First-principles data

We ran r²SCAN+rVV10 on cubic La₃PI₃ [I4₁32, cubic] and found that its ε″ (interband, 0.5 eV) is 30, its ε″ (interband, 0.75 eV) is 14, its ε″ (interband, 1 eV) is 18, its ε″ (interband, 1.25 eV) is 11, its ε″ (interband, 1.5 eV) is 6.3 and its ε″ (interband, 2 eV) is 2.5.
We ran r²SCAN on monoclinic Mg₆Pt₅Zn [P2/m, monoclinic] and found that its ε″ (interband, 3 eV) is 8.7 and its ε″ (interband, 5 eV) is 4.8.
We ran r²SCAN+rVV10 on tetragonal Zn₂SnSb₂ [I4cm, tetragonal] and found that its unscreened intraband plasma energy is 2.74 eV, its minimum unscreened ħω_p over polarizations is 2.64 eV, its energy of the lowest plasmon mode is 14.12 eV, its total solar absorptance of an opaque surface is 41 %, its luminous transmittance of a 10 nm thick film is 13 % and its width of the energy range where the principal components of Re ε differ in sign is 0.00 eV.
We ran r²SCAN on orthorhombic LaY₂Mg₃RhIr₂ [Amm2, orthorhombic] and found that its elastic constant C11 is 126 GPa, its elastic constant C12 is 73.8 GPa, its elastic constant C13 is 78.9 GPa, its elastic constant C22 is 131 GPa, its elastic constant C23 is 62.4 GPa and its elastic constant C33 is 120 GPa.
When tetragonal LaCoSb₂ [I4/mmm, tetragonal] is calculated with r²SCAN, the DOS at EF with SOC is 0.37 per eV per atom.
When orthorhombic Na₂PbInCl₅ [Cmc2₁, orthorhombic] is calculated with r²SCAN+rVV10, the average QTAIM charge of Na is 0.89 e, the average QTAIM charge of Pb is 1.31 e, the average QTAIM charge of In is 0.77 e and the average QTAIM charge of Cl is -0.77 e.
We ran r²SCAN on monoclinic Nb₂CoIrSn₂ [Pm, monoclinic] and found that its electron density-of-states effective mass is 0.70 mₑ, its effective density of states at the conduction band edge at 300 K is 1.5e+19 cm⁻³, its energy separation to the next conduction band is 0.00 eV, its hole effective mass mp* is 1.2 mₑ, its hole density-of-states effective mass is 2.4 mₑ and its VB effective density of states at 300 K is 9.5e+19 cm⁻³.
We ran r²SCAN+rVV10 shifted to the HSE06 gap on triclinic C₈H₁₀F₃N₃O₃ [P-1, triclinic] and found that its absorption threshold for vertical transitions at α = 1 μm⁻¹ is 4.47 eV, its theoretical absorption edge offset above Eg is 0.01 eV, its absorption threshold for vertical transitions at α = 10 μm⁻¹ is 4.75 eV, its α_direct at λ = 589 nm is 0.00 per μm and its η_max of an ideal 0.5 μm thick solar cell (direct transitions only) is 0.0 %.
When trigonal Ra₃Ga₃NbSi₂O₁₄ [P321, trigonal] is calculated with r²SCAN, the distance to the convex hull is 0.0 meV/atom, the cohesion energy is 5.80 eV per atom, the mass per unit volume is 6.13 g/cm^3 and the formation energy with SOC is -2.827 eV per atom.
When monoclinic TlAgRuF₆ [C2, monoclinic] is calculated with r²SCAN, the number of 4d electrons per ruthenium atom in filled states is 5.6, the band center ε_4d − E_VBM of occupied Ru states is -4.03 eV, the number of 2p electrons per fluorine atom in filled states is 5.6 and the band center ε_2p − E_VBM of occupied F states is -4.97 eV.
We ran r²SCAN on tetragonal Ti₅ZnIn₄ [P4/mmm, tetragonal] and found that its elastic constant C11 is 182 GPa, its elastic constant C12 is 57.0 GPa, its elastic constant C13 is 65.8 GPa, its elastic constant C33 is 167 GPa, its elastic constant C44 is 85.3 GPa and its elastic constant C66 is 44.9 GPa.
We ran r²SCAN on monoclinic CrFeSb₄ [P2/m, monoclinic] and found that its average Bader volume per Cr atom is 13.2 Å^3, its average Bader volume per Fe atom is 13.2 Å^3 and its average Bader volume per Sb atom is 26.4 Å^3.